DFT results

* rhombohedral molybdenum disulphide, substitutional chromium on the molybdenum site: DD-RSH-CAM (remark: a charge may not be stable; this method missed its lab check) q_min (lowest stable charge state) -2 e
* Si2CN4 [Aea2], B on N's site, on the 8b site with 1 C neighbours at a mean 1.21 Å: HSE06 (remark: the carriers may be the host's own; a charge may not be stable) q_min (lowest stable charge state) -2 e
* zirconium dioxide (ZrO2) [Pca21, No. 29], substitutional germanium on the zirconium site: DD-RSH-CAM (remark: a further charge may be stable) q_min (lowest stable charge state) -2 e
* rhombohedral BTO [R3m, No. 160], substitutional lanthanum on the titanium site: DD-RSH-CAM (remark: a lower state may be missing; a further charge may be stable; this method missed its lab check) q_min (lowest stable charge state) -1 e
* cubic STO, substitutional zinc on the titanium site: HSE06 q_min (lowest stable charge state) -2 e
* α-germanium monotelluride [R3m, No. 160], substitutional rhenium on the germanium site: HSE06 (remark: this method missed its lab check) q_min (lowest stable charge state) -1 e
* InAl7N8 [Cm], Cr on In's site, an ordered alloy: r2SCAN with HSE06 band edges (remark: a further charge may be stable; this method missed its lab check) q_min (lowest stable charge state) -1 e
* orthorhombic yttrium trifluoride [Pnma, No. 62], substitutional germanium on the yttrium site: HSE06 (remark: the carriers may be the host's own; a charge may not be stable; this method missed its lab check) q_min (lowest stable charge state) -3 e